Computed values

Calculations on Zn₂Si (Fm3̄m) with PET-OMat-S (machine-learned potential) yield a volume of 17.2 Å³/atom. With WC, we obtain for hexagonal tungsten silicide (-1% uniaxial strain along [1-100]) (remark: doubtful: the gap is so narrow that the bands may be crossed or inverted) a computed band gap of 0.02 eV. Experiment gives WSi2 (hexagonal, P6222) a band gap of 0.4 eV (film, from temperature dependence of resistivity, resistivity versus temperature). With PBEsol, we obtain for RhHfLiSi (F4̄3m) a lowest optical phonon at the zone centre (negative if imaginary) of 195.5 cm⁻¹, a mean electronic relative permittivity of 16.43, a long-wavelength refractive index (mean over directions) of 4.053 and a birefringence (extraordinary less ordinary index) of 0.000. Calculations on TiZrSi (I4/mmm) with PET-OMat-S (machine-learned potential) yield a formation energy of -0.77 eV/atom. With PBEsol, we obtain for Zn₂PdNiRh₂Ca₄ (Cm) a volume of 19.6 Å³/atom. With WC, we obtain for CaCuF6 (R-3) (-1.6% biaxial strain in the (0001) plane) a magnetic moment of 0.12 μB/atom. Calculations on HgCa₃F₈ (Pm3̄m) with PBEsol yield a volume of 13.6 Å³/atom. With HSE06+D3(BJ), we obtain for GaIn₃Te₄I₄ (P1) a volume of 35.7 Å³/atom. With PBEsol, we obtain for Ac₂SrS₂H₄ (I4/mmm) a bulk modulus of 62 GPa. Calculations on AuSr₂P (R3m) with PET-OMAD-S (machine-learned potential) yield a volume of 30.3 Å³/atom. Calculations on TiW3 (Cmcm) with PBEsol yield a volume of 15.5 Å³/atom. Calculations on LuNiSiN (P4/nmm) with r²SCAN yield a density of states within about 0.2 eV of the Fermi level of 0.311 states/eV per atom. With r²SCAN, we obtain for Sn₃SiGe₄ (Pmm2) a volume of 26.8 Å³/atom. Calculations on NaScPb2O6 (R3) (+1% biaxial strain in the (10-10) plane, other dimensions held) with PBEsol yield a lowest optical phonon at the zone centre (negative if imaginary) of 117.0 cm⁻¹. With GFN1-xTB (tight binding), we obtain for Ga₃InP₄ (Pm) a lowest optical phonon at the zone centre (negative if imaginary) of 52.85 cm⁻¹. With SCAN+rVV10, we obtain for TlY₂RbS₄ (P6̄m2) a volume of 26.3 Å³/atom.